First-principles data

1. Pb4CdS5 (Immm): PET-MAD-S 1.6 (machine-learned potential) Voigt–Reuss–Hill shear modulus 18.35 GPa, Young's modulus (Voigt–Reuss–Hill average) 49.76 GPa, Poisson's ratio (Hill) 0.356, longitudinal acoustic velocity (polycrystalline average) 3.378 km/s, shear sound speed (polycrystalline) 1.597 km/s, Debye characteristic temperature from elastic data 181.9 K
2. VCo4Ga3 (I4/mmm), (100) surface, 4.0 Å film: PBEsol mean density of states in a window of roughly ±0.2 eV centred on E_F 1.012 states/eV per atom, highest spin magnetic moment among all atomic sites 0.000 Bohr magnetons, spin polarisation near the Fermi level -5.13 %
3. Mg2ZrPt9 (P4/mmm), neutral magnesium-on-platinum antisite (site 1 of 4), 24-atom supercell: HSE12s mean density of states in a window of roughly ±0.4 eV centred on E_F 0.478 states/eV per atom
4. K4ThO4 (C2/m), neutral vacancy on the potassium sublattice (5-fold site), 27-atom cell, μ_i = μ_i(pure element): MACE-MPA-0 (machine-learned potential) formation enthalpy 2.25 eV
5. LaScCu4 (P6/mmm), (10-10) surface, 3.7 Å film: HSE06 (remark: doubtful) mean density of states in a window of roughly ±0.2 eV centred on E_F 0.678 states/eV per atom
6. V4SiSb2 (I4/mcm), (101) surface, 10.5 Å film: WC work function 4.28 eV
7. HfZr2Co (Cmc2_1): OFR2 (remark: doubtful: it includes the strain energy of another functional's geometry) ΔH_f -0.21 eV atom⁻¹
8. RbCeSe2 (R-3m): r2SCAN highest spin magnetic moment among all atomic sites 1.001 Bohr magnetons